First-principles data

Within r2SCAN, an In atom (bonded to 5 O; 3.17 Å from the defect) at interstitial H (charge -1; as a hydroxyl; nearest metals Ga at 2.3 Å, Ga at 2.5 Å, In at 2.7 Å, In at 2.9 Å and Ga at 2.9 Å) in non-crystalline InGaZnO$_{4}$ formed by cooling at 3 kelvin per picosecond (remark: not checked against measurements; a learned potential made the glass; it may ionize in a larger cell; metals trap two of the electrons, and in HSE06 such forms are almost never as stable as charge +1; includes a lasting rearrangement of the glass; without the cell's charged background, about 0.2 eV higher per unit of positive charge; with the core hole its sign may differ) is found to have an initial-state In 1s binding-energy shift (relative to its element's mean in the defect-free film) of 0.39 eV and an initial-state In 1s binding-energy shift (relative to the same atom without the defect) of 0.11 eV.